First-principles data

We ran HSE06+MBD-FI (on r2SCAN+rVV10's structures, with its gain from restacking) on InSiS3 [P-31m, #162] (scheme: MBD-FI, parts: layers) and found that its HSE06 exfoliation energy per unit area with many-body dispersion (MBD-FI) is 12.1 meV/Å^2.
We ran a learned potential (on structures that it relaxed and DFT didn't) on ferroelectric perovskite CdTiO3 [Pna21, #33] (ion: O, by: vacancy, directions: 1) and found that its ML-potential V_O hopping barrier E_mig for the easiest percolating pathway is 0.53 eV.
When AgCuZnSnTe4 [I-4, #82] is calculated with the study of doping limits (r2SCAN+rVV10, against HSE06's band edges), the p-type pinning energy relative to the VBM is -0.05 eV and the n-type dopability limit below the conduction-band minimum (CBM) is 0.561 eV.
When CdGa4Sb4S [R3m, #160] is calculated with HSE06 with spin-orbit coupling, the ΔE_g (smallest vertical gap minus band gap, HSE06 with SOC) is 0.00 eV and the HSE06 band gap reduction due to spin-orbit coupling is 0.24 eV.
When BaMg2F6 [Pnma] is calculated with r²SCAN, the computed energy gap is 7.73 eV.
When BaPt2In2 [I4/mmm, #139] is calculated with r2SCAN+rVV10, the incompressibility is 89 GPa.
We ran r²SCAN on Nd4Ni7In8 [Cmmm, #65] and found that its ρ_calc is 8.35 g/cm^3, its signed distance to the hull of all other phases (positive above) is 4 meV per atom and its DOS at the Fermi level is 0.50 per eV per atom.
When the (10-10) surface plane of ScMoSi [P-62m, #189] is calculated with r²SCAN, the work function φ is 3.60 eV.
When PbNiF4 [P21/c, #14] is calculated with r²SCAN, the net magnetic moment μ is 0.00 μB per atom.
We ran r²SCAN on Ca2LaGe4 [Immm, #71] and found that its computed energy gap is 0.00 eV.
We ran r2SCAN+U on Ca2CrWO6 [P21/c] and found that its G is 89 GPa and its elastic modulus is 229 GPa.
When NbRh3Al2 [P-3m1, #164] is calculated with r²SCAN (remark: the magnetic order is undecided), the maximum on-site magnetic moment is 0.10 μ_B, the saturation magnetic polarisation J_s is 0.05 T, the spin polarization ratio at the Fermi energy (absolute value) is 23 % and the energy of the lowest non-ferromagnetic order relative to the ferromagnetic state is 0.0 meV per magnetic atom.